Calculated properties

r2SCAN+rVV10 gives an m-ZrO2 (-111) slab in vacuum (P21/c, 6 cation layers) (zero adsorbate coverage) (remark: not checked against measurements) a surface stress along the cell's 6.76 Å edge (positive if tensile) of 3.65 N/m, a surface stress perpendicular to the cell's 6.76 Å edge (positive if tensile) of 2.15 N/m and a magnitude of the shear surface stress along the cell's 6.76 Å edge of 0.17 N/m.